Calculated properties

| crystal | symmetry | case | theory | remark | ΔE_sub [eV] |
|---|---|---|---|---|---|
| W3MoS8 | Pmm2 | niobium on the tungsten site (Nb_W) (site 2 of 3), substitution level 1/6 | PET-OMat-S+D3(BJ) (machine-learned potential) | - | -0.79 |
| Ge2Si3 | C2/m | P substituting for Ge (next to 3 Ge and 1 Si), 1 in 12 | DFT (r2SCAN) | - | 0.49 |
| hexagonal yttrium disilicide | - | indium on the silicon site (In_Si), substitution level 1/16 | DFT (PBEsol) | - | 0.61 |
| Ga2AlP2As | P3m1 | Te substituting for As, 1 in 4 | DFT (PBEsol) | doubtful | 1.12 |
| Ga3AsSb2 | P3m1 | selenium on the antimony site (Se_Sb) (site 2 of 2), substitution level 1/8 | DFT (PBE) | doubtful: it includes the strain energy of another functional's geometry | -0.23 |
| IrCo3GeSi3 | R3 | Au substituting for Ir, 1 in 4 | SevenNet-l3i5 (machine-learned potential) | - | 2.62 |
| Ti2SSe3 | P3m1 | tantalum on the titanium site (Ta_Ti) (next to 6 Se), substitution level 1/8 | DFT (PBE) | doubtful: it includes the strain energy of another functional's geometry | 0.81 |
| B2SbAs | P-4m2 | tin on the antimony site (Sn_Sb), substitution level 1/8 | PBE+D3(BJ) | doubtful: it includes the strain energy of another functional's geometry | 0.58 |
| BeBr2 | P3121 | Al substituting for Be, 1 in 9 | MACE-MPA-0+D3(BJ) (machine-learned potential) | - | 0.38 |
| WMoSe4 | C2/m | vanadium on the molybdenum site, substitution level 1/4 | MACE-MPA-0+D3(BJ) (machine-learned potential) | - | 0.20 |
| GaS (gallium(II) sulfide) | - | iron on the gallium site (Fe_Ga) in a sheet, substitution level 1/18 | SevenNet-l3i5 (machine-learned potential) | - | 1.44 |
| Ba2ZrTiO6 | Fm-3m | fluorine on the oxygen site (F_O), substitution level 1/24 | vdW-DF2 | doubtful: it includes the strain energy of another functional's geometry | -0.35 |
| In3GaP4 | Amm2 | lead on the gallium site (Pb_Ga), doped at 1 in 4, biaxially strained by -0.75% in the (001) plane | PET-OMat-S (machine-learned potential) | - | 1.55 |
| Mg3ZnO4 | Pm-3m | Al substituting for Zn, 1 in 4 | PBE+D3(BJ) | - | -1.27 |
| GaAl3 | C2/m | zinc on the gallium site (Zn_Ga), substitution level 1/9 | PET-OMat-S (machine-learned potential) | - | 0.00 |
| HfTiO4 (hafnium titanate) | Cm | palladium on the titanium site (Pd_Ti) (6-fold site), substitution level 1/8 | DFT (PBEsol) | doubtful: it includes the strain energy of another functional's geometry | 9.06 |
| Zr2IrAuSn2 | R3m | ruthenium on the iridium site (Ru_Ir), substitution level 1/4 | PET-OMat-S (machine-learned potential) | - | 1.04 |
| HfZrTi2N4 | I-4m2 | Mo substituting for Ti (site 1 of 2), 1 in 8 | DFT (PBEsol) | - | 2.92 |
| HfZrCN | R3m | oxygen on the carbon site (O_C), substitution level 1/7 | DFT (PBE) | doubtful | -3.17 |
| 1T-HfS2 | P-3m1 | I substituting for S, under +1.6% of biaxial strain in the (0001) plane, 1 in 18 | DFT-LDA | doubtful: it includes the strain energy of another functional's geometry | 0.63 |
| InAlN2 | R3m | lead on the aluminum site (Pb_Al), substitution level 1/7 | PBE+D3(BJ) | doubtful: it includes the strain energy of another functional's geometry | 4.32 |
| SiC (silicon carbide) | I-4m2 | boron on the carbon site (B_C), doped at 1 in 27, biaxially strained by +1% in the (001) plane | vdW-DF-cx | doubtful: it includes the strain energy of another functional's geometry | 2.25 |
| pyrargyrite (silver thioantimonite) | - | bismuth on the antimony site (Bi_Sb), substitution level 1/4 | DFT (PBE) | doubtful: it includes the strain energy of another functional's geometry | 0.01 |
| In | Im-3m | Hg substituting for In, 1 in 32 | SevenNet-0 (machine-learned potential) | - | 0.03 |